At the rev-vdW-DF2 level, 1T-VTe2 [P-3m1] (+1% uniaxial strain along [0001]) shows a net spin moment of 0.25 μ_B/atom. At the HISS level, Nb2Co3Zn2 [R-3m] (spins ferromagnetic) shows a net spin moment of 0.15 μ_B/atom. At the PBE+U level, orthorhombic Eu-Ni-Cd compound EuNiCd4 [#63] shows a net spin moment of 1.19 μ_B/atom. At the DFT (PBEsol) level, MnSbS2Br [C2/m] (-3% biaxial strain in the (001) plane) shows a net spin moment of 1.00 μ_B/atom. At the OFR2 level, tetragonal Ti-Cu compound Ti3Cu4 [#139] (under biaxial strain of +1.2% in the (001) plane) shows a net spin moment of 0.06 μ_B/atom. According to r2SCAN meta-GGA, orthorhombic Hf-Fe-Ir compound Hf2FeIr3 [#65] has a net spin moment of 0.49 μ_B/atom. According to HSE06 hybrid DFT, orthorhombic lead gadolinium nickel oxide PbGd2NiO5 [#71] has a net spin moment of 1.78 μ_B/atom. At the DFT (PBEsol) level, tetragonal indium copper iron sulfide InCuFe2S4 [#121] (under biaxial strain of -0.75% in the (001) plane) shows a net spin moment of 0.00 μ_B/atom.